First-principles data

Within DFT-r2SCAN, the (10-11) face of Ag2Al3 intermetallic (space group R-3m) (film 7.6 angstroms in thickness) is found to have a specific surface energy of 1.0 J/m2.